We ran DFT-r2SCAN on TcTlCsFCl5 (space group Imm2, no. 44) and found that its mean Tl–neighbor distance (12 nearest neighbors) is 3.526 Å.